First-principles data

| Formula | Space group | Functional | Shear modulus of elasticity [GPa] | Young's modulus [GPa] |
|---|---|---|---|---|
| Ga$_2$Te$_2$Se | Imm2 | r2SCAN+rVV10 | 20 | 49 |
| Cu$_2$NiTeO$_6$ | Ibca | r2SCAN+U | 64 | 171 |